crystal  space group  case  functional  remark  result
YSc2In3N6  Cm  -  DFT (r2SCAN)  doubtful  hole effective mass (harmonic mean over directions) 0.695 m_e
zirconia  P42/nmc  under 2.5 GPa pressure  DFT (PBEsol)  doubtful  hole effective mass (harmonic mean over directions) 1.622 m_e
HfPtS4  P2/m  -  PBE+D3(BJ)  -  hole effective mass (harmonic mean over directions) 0.572 m_e; Voigt–Reuss–Hill shear modulus 25.67 GPa; Hill Young's modulus EH 63.90 GPa; Poisson's ratio (Hill) 0.245
Ge2SnSiO8  Immm  under biaxial strain of -1.6% in the (010) plane  DFT (PBEsol)  -  hole effective mass (harmonic mean over directions) 1.301 m_e; energy difference ΔE with respect to the unstrained lattice 10.40 meV per atom; mean biaxial stress (tension positive) -10.52 GPa
SnPI  Cm  sheared by +2.25% between the [010] and [001] axes  DFT (PBEsol)  -  hole effective mass (harmonic mean over directions) 0.605 m_e; energy difference ΔE with respect to the unstrained lattice 0.802 meV per atom; shear stress 0.378 GPa
K5NaSe3  P-62m  lattice parameters set to Rb5NaSe3 values  DFT (PBE)  doubtful  hole effective mass (harmonic mean over directions) 1.549 m_e
Ca2BiNbO6  I4/m  lattice parameters set to Sr2BiNbO6 values  DFT (r2SCAN)  -  hole effective mass (harmonic mean over directions) 0.473 m_e
ScInSi2O7  C2/m  -  AM05  -  hole effective mass (harmonic mean over directions) 2.761 m_e
aluminum arsenide  F-43m  lattice parameters set to AlP values  DFT (PBEsol)  -  hole effective mass (harmonic mean over directions) 0.269 m_e
Sn3SiO8  C2/m  +1% biaxial strain in (001), no Poisson relaxation  DFT (r2SCAN)  -  hole effective mass (harmonic mean over directions) 1.530 m_e; energy difference ΔE with respect to the unstrained lattice 3.131 meV per atom; mean biaxial stress (tension positive) 5.119 GPa
ScGa2AlO6  Cm  -  DFT (PBEsol)  doubtful  hole effective mass (harmonic mean over directions) 3.362 m_e
2H-lead iodide  -  under biaxial strain of -1.2% in the (0001) plane  PBE+D3(BJ)  -  hole effective mass (harmonic mean over directions) 0.665 m_e; energy difference ΔE with respect to the unstrained lattice 1.005 meV per atom; mean biaxial stress (tension positive) -0.327 GPa